First-principles data

Within GGA-PBEsol, Ag₄C₂S₃O₃ (No. 6) (remark: doubtful: the cell and its end members may not have kept one structure) is found to have an alloy formation enthalpy from the P21/m parent compounds Ag₂CO₃ and Ag₂CS₃ of -23.65 meV/atom.